Calculated properties

Q: What does DFT (r2SCAN) give for tetragonal SrB2C2 (I4/mcm, #140)?
A: The ρ_calc is 3.722 g/cm3, the avg. NN distance rNN is 1.810 Å, the a is 5.399 Å, the unit-cell parameter c is 8.158 Å and the average distance from the Sr site to its 16 nearest neighbors is 2.899 Å.

Q: What does DFT (r2SCAN) give for CaTi2S5 (C2)?
A: The ρ_calc is 2.845 g/cm3, the avg. NN distance rNN is 2.354 Å, the a is 20.16 Å, the b is 4.809 Å, the unit-cell parameter c is 10.90 Å and the β (conventional cell) is 101.0 degrees.

Q: What does DFT-PBEsol give for BaAg2GaGe (I4mm)?
A: The ρ_calc is 7.380 g/cm3, the avg. NN distance rNN is 2.769 Å, the a is 4.640 Å, the unit-cell parameter c is 10.36 Å and the average distance from the Ba site to its 16 nearest neighbors is 3.497 Å.

Q: What does DFT (r2SCAN) give for Rb2CaPbO4 (P2/m)?
A: The ρ_calc is 5.939 g/cm3, the avg. NN distance rNN is 2.396 Å, the a is 5.974 Å, the b is 3.494 Å, the unit-cell parameter c is 6.759 Å and the β (conventional cell) is 107.1 degrees.

Task: estimate the DFT (r2SCAN) result for tetragonal ScAlSi (I41md, #109).
Answer: ρ_calc 3.014 g/cm3, avg. NN distance rNN 2.543 Å, a 3.892 Å, unit-cell parameter c 14.55 Å and average distance from the Sc site to its 12 nearest neighbors 3.042 Å

Q: What does DFT (r2SCAN) give for monoclinic Cs2ScInTe4 (C2, #5)?
A: The ρ_calc is 4.303 g/cm3, the avg. NN distance rNN is 3.106 Å, the a is 8.594 Å, the b is 13.57 Å, the unit-cell parameter c is 6.763 Å and the β (conventional cell) is 113.7 degrees.

Q: What does DFT (r2SCAN) give for hexagonal Hf2Nb2Al3 (P6/mmm, #191)?
A: The ρ_calc is 8.285 g/cm3, the avg. NN distance rNN is 2.702 Å, the a is 5.259 Å, the unit-cell parameter c is 5.220 Å and the average distance from the Nb site to its 15 nearest neighbors is 3.128 Å.

Task: estimate the DFT-PBEsol result for triclinic Ge3PO4F3 (P1, #1).
Answer: ρ_calc 3.358 g/cm3 and avg. NN distance rNN 1.734 Å

Q: What does DFT (r2SCAN) give for tetragonal Bi2S2Te (I4/mmm, #139)?
A: The ρ_calc is 7.251 g/cm3, the avg. NN distance rNN is 2.935 Å, the a is 4.601 Å, the unit-cell parameter c is 13.19 Å and the average distance from the S site to its 4 nearest neighbors is 2.737 Å.

Q: What does DFT-PBEsol give for trigonal HfMoSi2C4 (P3m1, #156)?
A: The ρ_calc is 6.487 g/cm3, the avg. NN distance rNN is 1.942 Å, the a is 3.193 Å, the unit-cell parameter c is 10.98 Å and the average distance from the Hf site to its 4 nearest neighbors is 2.125 Å.

Q: What does DFT (r2SCAN) give for rhombohedral V3GaO6 (R3, #146)?
A: The ρ_calc is 5.304 g/cm3, the avg. NN distance rNN is 1.948 Å, the a is 5.006 Å, the unit-cell parameter c is 13.78 Å and the average distance from the Ga site to its 6 nearest neighbors is 2.009 Å.

Q: What does DFT (r2SCAN) give for orthorhombic ZrV3B4 (Pmm2, #25)?
A: The ρ_calc is 5.878 g/cm3, the avg. NN distance rNN is 2.039 Å, the a is 3.026 Å, the b is 3.131 Å, the unit-cell parameter c is 8.568 Å and the mean radius of the first coordination shell around the vanadium site is 2.271 Å.